First-principles data

CaNiSi3 (space group I4mm), (100) surface, 4.0 Å film by PET-OMat-S (machine-learned potential) => surface energy 1.0 J/m²
HfAg2BaSe4(001) (space group I222, #23), 12.7 Å film by DFT-PBEsol => surface energy 0.2 J/m²
PtS2 (space group Fd-3m), (001) surface, 5.0 Å film by HISS+SOC (remark: doubtful: it includes the strain energy of another functional's geometry) => surface energy 1.0 J/m²
Y4PtZn2Al (space group R-3m), (11-20) surface, 7.5 Å film by DFT (LDA) (remark: doubtful: it includes the strain energy of another functional's geometry) => surface energy 1.4 J/m²
Rh5Nb(100) (space group Cmmm, #65), 3.8 Å film by DFT (LDA) (remark: doubtful: it includes the strain energy of another functional's geometry) => surface energy 3.2 J/m²
PtPdSi4 (space group R-3m), (11-20) surface, 8.2 Å film by DFT-PBEsol => surface energy 1.0 J/m²
IrV8(100) (space group I4/mmm, #139), 8.9 Å film by PET-OMAD-S (machine-learned potential) => surface energy 3.1 J/m²
Zr2PtSi2Ge (space group Pmn21), (100) surface, 6.0 Å film by DFT-r2SCAN => surface energy 1.6 J/m²
bismuth oxysulfide(001) (space group Pnnm, #58), 9.5 Å film by vdW-DF3-opt1 (remark: doubtful: it includes the strain energy of another functional's geometry) => surface energy 0.9 J/m²
CuCo2Zr3(110) (space group P4/mmm, #123), 9.0 Å film by EAM (force field) => surface energy 2.0 J/m²
L12 Tl3Tb(111), 5.4 Å film by DFT-PBEsol (remark: not the ground state) => surface energy 0.7 J/m²
tetragonal yttrium oxychloride(100), 7.7 Å film by DFT-PBEsol => surface energy 0.8 J/m²
Al2Fe3Ti(110) (space group P4/mmm, #123), 12.2 Å film by PET-OMat-S (machine-learned potential) => surface energy 2.1 J/m²
Sc2PAs (space group R-3m), (11-20) surface, 5.6 Å film by DFT-PBEsol => surface energy 1.7 J/m²
Sr7Ba2(0001) (space group P-3m1, #164), 12.3 Å film by MACE-MPA-0 (machine-learned potential) => surface energy 0.3 J/m²
ScGaAl (space group Pnma), (100) surface, 9.9 Å film by DFT-PBEsol => surface energy 1.7 J/m²
ordered Hf0.5Zr0.5WC2(010) (space group C2/m, #12), 4.7 Å film by DFT-HSE06 (remark: doubtful: it includes the strain energy of another functional's geometry) => surface energy 3.2 J/m²
MgIn2Ga2 (space group P4/mbm), (100) surface, 7.2 Å film by DFT-r2SCAN => surface energy 0.6 J/m²
NpS (space group Fm-3m), (001) surface, 10.8 Å film by DFT-PBEsol => surface energy 1.1 J/m²
ordered Hf0.25Zr0.75Sb0.5P0.5(11-20) (space group P3m1, #156), 3.8 Å film by PET-OMat-S (machine-learned potential) (remark: doubtful) => surface energy 1.1 J/m²
hcp tin(11-20), 8.4 Å film by vdW-DF2 (remark: doubtful: it includes the strain energy of another functional's geometry) => surface energy 0.3 J/m² [measured: Sn (I41/amd): mean surface energy = 0.685 J/m² (in Sn vapour, wire stretching)]
ScY4La4(001) (space group I4/mmm, #139), 7.6 Å film by DFT-HSE06 (remark: doubtful: it includes the strain energy of another functional's geometry) => surface energy 0.9 J/m²
SnInAu2Ba(100) (space group I-4m2, #119), 4.6 Å film by DFT-PBEsol => surface energy 0.7 J/m²
InPt2La2(100) (space group P4/mbm, #127), 11.8 Å film by DFT-HSE06 (remark: doubtful: it includes the strain energy of another functional's geometry) => surface energy 1.2 J/m²